compound	functional	remark	exchange rate per path for step descent at 25 °C [s⁻¹]	exchange rate per path for step descent at 100 °C [s⁻¹]	exchange rate per path for step descent at 250 °C [s⁻¹]	exchange rate per path for step descent at 400 °C [s⁻¹]
a single Ta adatom at an A step (with a square microfacet) of Rh(111)	transition-state theory on PBEsol	the same calculation in r2SCAN+rVV10 missed its lab check on barriers; the adatom is metastable, as it's lower once it enters or rearranges the surface; the prefactor is assumed, and may be tenfold off	2.5e+07	2.5e+08	3.5e+09	1.5e+10
lone Bi adatom at a step of Al(100) whose edge runs along a close-packed row	transition-state theory on PBEsol with r2SCAN+rVV10's prefactor	the same calculation in r2SCAN+rVV10 missed its lab check on barriers; the prefactor is assumed, and may be tenfold off	3.7e-05	0.080	500	63000